Simulation summary

CoO8Cl2 (space group R-3, rhombohedral), 2D slab, 1 ML
functional: rVV10
cleaving energy: 0.22 J/m²

Cu2VS4 (copper vanadium sulfide) (space group P-42m, tetragonal), 2D slab, 2-layer
functional: DFT-LDA
cleaving energy: 0.27 J/m²

ZnTeMoO6 (space group P21212, orthorhombic), 2D slab, 1 ML
functional: r2SCAN+D3(BJ)
cleaving energy: 0.54 J/m²

NbMoSe3Te (space group Pmn21, orthorhombic), 2D slab, 1 ML
functional: r2SCAN+D3(BJ)
cleaving energy: 0.48 J/m²

MoSSe (space group R3m, rhombohedral), 2D slab, 2-layer
functional: optB88-vdW
cleaving energy: 0.42 J/m²

Nb2Se3 (space group P3m1), sheet, 2 layers
functional: rVV10
cleaving energy: 0.51 J/m²

In2S2Se (space group R-3m), sheet, 1 layer
functional: MACE-MPA-0+D3(BJ) (machine-learned potential)
cleaving energy: 0.41 J/m²

TiSn3S7Se (space group Pm, monoclinic), 2D slab, 1 ML
functional: HSE06+D3
cleaving energy: 0.22 J/m²

SbSeO (space group C2, monoclinic), 2D slab, 4-layer
functional: rVV10
cleaving energy: 0.54 J/m²

SiAsS (space group P-1, triclinic), 2D slab, 2-layer
functional: HSE06+D3
cleaving energy: 0.21 J/m²

HfTiSnS6 (hafnium titanium tin sulfide) (space group Cm, monoclinic), 2D slab, 3-layer
functional: PET-OMat-S+D3(BJ) (machine-learned potential)
cleaving energy: 0.40 J/m²

Hf3TiS6Se2 (space group Cm, monoclinic), 2D slab, 1 ML
functional: rev-vdW-DF2
cleaving energy: 0.32 J/m²

UB2O6 (space group C2, monoclinic), 2D slab, 3-layer
functional: r2SCAN+D3(BJ)
cleaving energy: 0.39 J/m²

1T-TaS2, 2D slab, 2-layer
functional: r2SCAN+D3(BJ)
cleaving energy: 0.48 J/m²

V2O5 (vanadium oxide) (space group C2/m, monoclinic), 2D slab, 2-layer
functional: PET-MAD-S 1.6+D3(BJ) (machine-learned potential)
cleaving energy: 0.43 J/m²

stibnite (Sb2S3), 2D slab, 2-layer
functional: r2SCAN+D3(BJ)
cleaving energy: 0.48 J/m²

ZrSnSe4 (space group P21/m), sheet, 1 layer
functional: r2SCAN+D3(BJ)
cleaving energy: 0.32 J/m²

HfMo2O8 (space group P-3m1), sheet, 2 layers
functional: r2SCAN+rVV10
cleaving energy: 0.50 J/m²

WMo2ReSe8 (tungsten molybdenum rhenium selenide) (space group Pm, monoclinic), 2D slab, 1 ML
functional: rVV10
cleaving energy: 0.49 J/m²

InGaSTe (space group P-3m1, trigonal), 2D slab, 2-layer
functional: r2SCAN+D3(BJ)
cleaving energy: 0.30 J/m²

MoTe2 (molybdenum telluride) (space group P-6m2, hexagonal), 2D slab, 1 ML
functional: r2SCAN+rVV10
cleaving energy: 0.22 J/m²

SrH2S2 (space group P-3m1), sheet, 2 layers
functional: HSE06+D3
cleaving energy: 0.20 J/m²

AsS2 (space group C2, monoclinic), 2D slab, 2-layer
functional: r2SCAN+D3(BJ)-ATM
cleaving energy: 0.26 J/m²

MoVS4 (molybdenum vanadium sulfide) (space group C2/m, monoclinic), 2D slab, 2-layer
functional: r2SCAN+D3(BJ)
cleaving energy: 0.50 J/m²